formula  system  method  remark  energy barrier to migration parallel to [001] [eV]  effective diffusion barrier along [001], formation energy plus migration barrier, stoichiometric crystal at 300 °C [eV]  energy barrier for migration parallel to [001] from the lowest metastable minimum on the path [eV]  energy barrier to migration at right angles to [001] [eV]  activation energy for diffusion perpendicular to [001] (formation + migration), stoichiometric crystal at 300 °C [eV]  saddle-point energy for migration across [001] relative to the path's lowest metastable state [eV]
V adatom on C40 VSi<sub>2</sub>(11-20) (Si/V-terminated)  ideal cut, lowest-energy termination  RPBE  the same calculation in r2SCAN missed its lab check on pure metals' adatoms; its lowest form is V on Si's site plus Si adatom; a lower path may exist; uses lower magnetic states in which it wasn't relaxed; this ideal face wouldn't be stable in equilibrium  2.26  3.38  1.63  1.54  2.65  0.91